First-principles data

According to r2SCAN, Sc2PdGe3 (space group P63/mmc) has a shear modulus G of 41 GPa and a Young's modulus E of 107 GPa.
At the r2SCAN level, the calcium lanthanum carbide CaLa3C6 (space group No. 161) shows a cell volume per atom of 17.0 Å^3/atom.
At the r2SCAN level, the (0 1 0) surface of titanium tin oxide TiSn7O16 (space group No. 71) shows a VBM depth below vacuum of 7.66 eV.
According to r2SCAN, the strontium calcium magnesium telluride Sr6Ca2MgTe9 (space group No. 164) has a cell volume per atom of 35.2 Å^3/atom.
According to r2SCAN, the Zr-Ir-In compound ZrIrIn (space group No. 189) has a cell volume per atom of 18.9 Å^3/atom.
According to r2SCAN, the rubidium copper sulfide RbCuS2 (space group No. 63) has a heat of formation of -0.68 eV atom⁻¹.
According to r2SCAN+rVV10, Ba2SbF7 (space group P21/c) has a shear modulus G of 27 GPa and a Young's modulus E of 68 GPa.
According to r2SCAN, the PbGe5O12(0 1 1) surface (space group No. 3) has a surface energy γ of 1.20 J/m2.
According to derived from AMSET without the carriers' screening of phonons (r2SCAN's bands fitted to HSE06's, with spin-orbit coupling), and from the phonons' Boltzmann equation (r2SCAN+rVV10), GaGeAsTe (space group No. 160) (temperature: 300) has a peak dimensionless figure of merit for electron carriers at 300 K with the calculated phonon thermal conductivity κph of 0.06.
At the r2SCAN level, the lutetium scandium oxide Lu2ScO3 (space group No. 59) shows a shear modulus G of 58 GPa and a Young's modulus E of 152 GPa.
At the rev-vdW-DF2 level, TlBaPbBiAsF5 (space group P3m1) shows a cell volume per atom of 22.4 Å^3/atom.
According to HSE06, the lithium copper vanadium selenide LiCu2VSe4 (space group No. 111) has a calculated Eg of 1.63 eV.